Task: estimate the DFT (PBEsol) result for a neutral Al vacancy in zinc-blende AlP (space group F-43m) (32-atom cell, Al-rich) (remark: doubtful).
Answer: formation energy 5.2 eV

Q: What does DFT (PBEsol) give for a neutral In-site vacancy in indium gallium aluminum nitride (InGaAlN3) (space group Imm2, no. 44) (30-atom cell, μi = μi(pure element))?
A: The formation energy is 5.8 eV.

Task: estimate the SCAN result for a neutral Ge-site vacancy (site 5 of 7) in ordered Ge0.7Si0.3 (space group R3m, no. 160) (40-atom simulation cell, Ge-rich chemical potentials) (remark: doubtful: it includes the strain energy of another functional's geometry).
Answer: formation energy 2.9 eV

Task: estimate the WC result for a neutral Pt vacancy in Pt (space group Fm-3m) (27-atom cell, from the pure elements) (remark: doubtful: it includes the strain energy of another functional's geometry).
Answer: formation energy 1.0 eV
Experimentally, Pt (fcc, Fm-3m) has a vacancy formation energy of 1.51 eV (monovacancy, quenching).